Q: What does r2SCAN meta-GGA give for RhTaO4 in Cmmm?
A: The calculated band gap is 0.0 eV.

Q: What does r2SCAN meta-GGA give for K$_{2}$NaCdF$_{6}$ in P2$_{1}$/c?
A: The calculated band gap is 0.0 eV.

Task: estimate the HSE06 hybrid DFT result for CaMnTe$_{2}$ in P$\bar{3}$m1.
Answer: calculated band gap 1.9 eV

Q: What does HSE06 hybrid DFT give for Ba3Np2O7 in I4/mmm?
A: The calculated band gap is 3.0 eV.

Task: estimate the HSE06 hybrid DFT result for double perovskite Sr$_{2}$ZnUO$_{6}$.
Answer: calculated band gap 3.7 eV

Q: What does HSE06 hybrid DFT give for Li2Fe3PtO8 in R-3m?
A: The calculated band gap is 0.0 eV.

Task: estimate the r2SCAN meta-GGA result for NaLi2PbF8 in P2/m.
Answer: calculated band gap 1.9 eV

Q: What does HSE06 hybrid DFT give for magnesium cobalt sulfide in Fd$\bar{3}$m?
A: The calculated band gap is 1.9 eV.

Q: What does HSE06 hybrid DFT give for CaCuScTe2S in Cmcm?
A: The calculated band gap is 1.0 eV.

Q: What does r2SCAN meta-GGA give for Mo3Ru2N in P4132?
A: The calculated band gap is 0.0 eV.

Task: estimate the r2SCAN meta-GGA result for GdCrS$_{3}$ in Pnma.
Answer: calculated band gap 0.7 eV

Q: What does HSE06 hybrid DFT give for AgPH$_{2}$Se$_{4}$ in P1?
A: The calculated band gap is 2.5 eV.

Q: What does r2SCAN meta-GGA give for YbIrSi in Pnma?
A: The calculated band gap is 0.0 eV.

Task: estimate the HSE06 hybrid DFT result for RbCuSbCl6 in P1.
Answer: calculated band gap 2.6 eV

Q: What does HSE06 hybrid DFT give for SrU$_{2}$S$_{6}$ in P$\bar{3}$1m?
A: The calculated band gap is 2.4 eV.

Task: estimate the r2SCAN meta-GGA result for Ca$_{3}$SiO$_{4}$Cl$_{2}$ in P2$_{1}$/c.
Answer: calculated band gap 5.1 eV